DFT results

Task: estimate the r2SCAN+D3(BJ) result for triclinic C28H12F4N4O2S2 (space group P-1) (under 3 GPa) (remark: doubtful: the cell isn't fully relaxed).
Answer: CBM effective mass 1.32 m_0

Task: estimate the rev-vdW-DF2 result for RbScTe2 (space group P63/mmc).
Answer: CBM effective mass 0.61 m_0

Measurements on TlBr (Pm-3m) find an electron mass of 0.52 m_e (polaron mass, low temperature, cyclotron resonance).
Q: What does hybrid DFT (HSE06) give for CsCl-type TlBr (space group Pm-3m)?
A: The CBM effective mass is 0.22 m_0.

Task: estimate the DFT (PBEsol) result for tetragonal BeO (space group P4_2/mnm).
Answer: CBM effective mass 0.58 m_0

Q: What does vdW-DF2 give for monoclinic PbC2O4 (space group C2/c) ((010)-plane biaxial strain: -0.8%)?
A: The CBM effective mass is 2.41 m_0.

Q: What does revTPSS give for tetragonal SnHfSr3O7 (space group I4mm)?
A: The CBM effective mass is 0.41 m_0.

Task: estimate the revTPSS result for hexagonal AlRbAsH (space group P6_3mc) (at the lattice parameters of RbAlPH).
Answer: CBM effective mass 0.42 m_0

Q: What does revTPSS give for C18H8Se4 (space group P21/c) (on the lattice of C18H8S4)?
A: The CBM effective mass is 2.67 m_0.

Q: What does LDA+SOC give for trigonal Cu2Mg2Ca3P4 (space group P-3m1) (remark: doubtful: the gap is so narrow that the bands may be inverted)?
A: The CBM effective mass is 0.56 m_0.

Q: What does r2SCAN+D3(BJ) give for monoclinic C13H10N4O5 (space group C2) (remark: doubtful)?
A: The CBM effective mass is 3.88 m_0.

Q: What does DFT (LDA) give for tetragonal In2CS (space group I-42d)?
A: The CBM effective mass is 0.08 m_0.

Task: estimate the DFT (PBEsol) result for ordered inverse spinel TiZn2O4 ((001)-plane biaxial strain: -0.75%).
Answer: CBM effective mass 1.55 m_0

Q: What does hybrid DFT (HSE06) give for tetragonal CuBaPSe4 (space group I-4)?
A: The CBM effective mass is 1.50 m_0.

Task: estimate the DFT (r2SCAN) result for monoclinic Hf2ZrBaO7 (space group C2) (at the lattice parameters of BaZrTi2O7).
Answer: CBM effective mass 0.51 m_0

Task: estimate the r2SCAN+rVV10 result for C10H6B2F4N4 (space group C2/m) (at 2 GPa).
Answer: CBM effective mass 3.44 m_0

Task: estimate the HSE06+D3(BJ) result for C16H15 (space group P-1) (remark: doubtful: the cell isn't fully relaxed).
Answer: CBM effective mass 1.89 m_0